| formula | space group | theory | result |
|---|---|---|---|
| Ag2Au8In3 | C2/m, No. 12 | r²SCAN | number of 4d electrons per silver atom in filled states 9.8; barycentre of the filled part of the Ag 4d band referenced to the Fermi energy -4.79 eV; number of 5d electrons per gold atom in filled states 9.7; barycentre of the filled part of the Au 5d band referenced to the Fermi energy -4.49 eV; number of 5s electrons per indium atom in filled states 1.4; barycentre of the filled part of the In 5s band referenced to the Fermi energy -5.72 eV |
| K4ThMo4O16 | I41/a, No. 88 | HSE | calculated band gap Eg 5.55 eV |
| CoRuZnSn | F-43m, No. 216 | r²SCAN | Fermi-level DOS projected onto Co 3d orbitals (per eV per Co atom) 0.35; Fermi-level DOS projected onto Ru 4d orbitals (per eV per Ru atom) 0.39; Fermi-level DOS projected onto Zn 3d orbitals (per eV per Zn atom) 0.013; Fermi-level DOS projected onto Sn 5s orbitals (per eV per Sn atom) 0.017; Fermi-level DOS projected onto Sn 5p orbitals (per eV per Sn atom) 0.16 |
| YPd12In3 | P4/mmm | r²SCAN | intensity reflection coefficient at 450 nm 55 %; intensity reflection coefficient at 550 nm 66 %; intensity reflection coefficient at 633 nm 60 %; intensity reflection coefficient at 650 nm 59 % |
| Pd2HfSb | P4/mmm, No. 123 | r²SCAN | absorption cross section per unit volume of a small sphere in water from 400 to 700 nm 13 μm²/μm³; absorption cross section per unit volume of a small sphere in water from 700 to 1350 nm 4.6 μm²/μm³ |
| Mg2(SO3)(SO4) | P-1, No. 2 | r²SCAN | splitting of the top two valence bands 0.01 eV |
| Rb2KSnF8 | P2/m, No. 10 | r2SCAN shifted to the HSE06 gap | static refractive index n(0) 1.40; high-frequency dielectric constant ε∞ 1.97; real part of the complex refractive index at 589 nm 1.41; Δn(λ → ∞) 0.105; birefringence (λ = 589 nm) 0.123; Abbe number (νd) 46 |
| C4H14Cl2NO8Sm | P21, No. 4 | r2SCAN+rVV10 | bulk-to-shear modulus ratio 2.39; longitudinal elastic wave velocity (vl) 4.04 km s⁻¹; shear-wave speed cs 2.09 km s⁻¹; Debye-averaged speed of sound 2.34 km s⁻¹; Debye temperature θD 323 K; glass limit of κ_lat 0.98 W/(m·K) |
| NaIn(AsO4)F | C2/c | r²SCAN | formation energy relative to the convex hull 0.0 meV/atom; cohesion energy 4.29 eV atom⁻¹; crystal density 4.58 g/cm^3 |
| NiPt3 | R-3m, No. 166 | r²SCAN | cell volume per atom 14.4 Å3/atom |
| HfCu3 | Pmmn, No. 59 | r²SCAN | ε1 at 633 nm 1.0; imaginary dielectric function ε2(633 nm) 15 |
| Mg5Ag4Bi | P4/mmm | r²SCAN | lightness in the CIE L*a*b* color space 93; a* value -1; b* value 1; colour coordinate C* (CIELAB) 1 |
| CaIr2Zn2B | P4/mmm, No. 123 | r²SCAN | incompressibility 143 GPa |
| Pt2Cu5Au2 | C2/m, No. 12 | r²SCAN | Im ε_inter at ħω = 0.5 eV 66; Im ε_inter at ħω = 0.75 eV 41; Im ε_inter at ħω = 1 eV 28; Im ε_inter at ħω = 1.25 eV 25; Im ε_inter at ħω = 1.5 eV 23; Im ε_inter at ħω = 2 eV 17 |
| Ba6BiAs2Cl3 | C2/m | r2SCAN+rVV10 | cell volume per atom 37.3 Å3/atom |
| Zr6In2H | Fm-3m, No. 225 | r²SCAN | average Bader volume of Zr 19.4 Å3; average Bader volume of In 28.7 Å3; average Bader volume of H 6.0 Å3 |
| Y2RhSi3 | P63/mmc, No. 194 | r²SCAN | minimum Rh–Si interatomic distance 2.35 Å; minimum Y–Rh interatomic distance 3.02 Å; minimum Y–Si interatomic distance 3.04 Å |
| MgZnInBr5 | C2/c, No. 15 | r2SCAN+rVV10 | average Bader volume of Mg 6.0 Å3; average Bader volume of Zn 13.7 Å3; average Bader volume of In 30.9 Å3; average Bader volume of Br 37.2 Å3 |
| ThCr2Si2-type BaRh2As2 | I4/mmm | r²SCAN | average net Bader charge per Ba atom 1.29 e; average net Bader charge per Rh atom -0.25 e; average net Bader charge per As atom -0.40 e |
| GdBiO4 | C2/c, No. 15 | r²SCAN | electron effective mass at 2° from the c axis 0.32 m0; electron effective mass along [010] 0.41 m0; electron effective mass m* along a direction tilted 2° from the reciprocal axis a* 0.45 m0 |
| RbBaUO4 | I4mm, No. 107 | r2SCAN+U | electron density-of-states effective mass 4.9 m0; Nc at 300 K 2.7e+20 per cm³; splitting between the lowest CB and the next like-spin CB 0.00 eV; valence-band density-of-states effective mass 32 m0; effective density of states in the valence band at 300 K 4.5e+21 per cm³; E(VB) − E(VB−1) in the spin channel of the valence-band maximum 1.15 eV |
| BiMg2ZrO6 | R3, No. 146 | r2SCAN with spin–orbit coupling | magnetization due to electron spin 0.10 T |
| C16H12Cl2F2N2 | P21/c, No. 14 | r2SCAN+rVV10 | electric field gradient Vzz at N -9.49 ×10²¹ V/m²; asymmetry parameter η of the N EFG tensor 0.31; unsigned quadrupole coupling constant (QCC) of N 4.69 MHz; highest ν_NQR(N) 3.88 MHz; electric field gradient Vzz at Cl 36.0 ×10²¹ V/m²; asymmetry parameter η of the Cl EFG tensor 0.15 |
| Ba2AgZn4Si3 | P-4m2 | r²SCAN | plasma energy ħω_p 3.04 eV; Fermi-surface rms average of vF 4.54 ×10⁵ m/s; product of resistivity and mean free path 32.8 ×10⁻¹⁶ Ω m²; smallest principal plasma frequency 2.47 eV; maximum Drude plasma frequency 3.29 eV; ρλ along the most favorable axis 29.3 ×10⁻¹⁶ Ω m² |
| WFe4Pt | F-43m | r²SCAN | incompressibility 205 GPa |
| LaNiRhSi2 | P4/nmm, No. 129 | r²SCAN | average net Bader charge per La atom 1.54 e; average net Bader charge per Ni atom -0.76 e; average net Bader charge per Rh atom -0.93 e; average net Bader charge per Si atom 0.07 e |
| Nd3B2N4 | Immm, No. 71 | r²SCAN | Im ε_inter at ħω = 3 eV 4.7; Im ε_inter at ħω = 5 eV 5.4 |
| C5H11F4N2P | P-1 | r2SCAN+rVV10 | electron band mass 2.00 m0 |
| La2AgZn | Pmm2, No. 25 | r²SCAN | calculated band gap Eg 0.00 eV |
| Cs2RbBiCl6 | P21/c | r2SCAN with spin–orbit coupling | r2SCAN band gap with spin-orbit coupling 3.37 eV |
| Ag2TeSe | Cm, No. 8 | r2SCAN+rVV10 | ρλ along the worst axis 90.8 ×10⁻¹⁶ Ω m² |
| Zn2Fe(PO4)2 | P-1 | r2SCAN+U | electron band mass 0.44 m0 |